Simulation summary

quartz (SiO$_2$) [P3$_2$21, No. 154], silicon-site tin, charge -1, spin 1/2, about C1 symmetry, nucleus: O with 2 Si at 1.61 to 1.62 Å, 3.33 Å from the atom with the most spin by HSE06 (remark: a lower, rearranged state exists) => PAW-sphere p spin population of the atom 0.007 electrons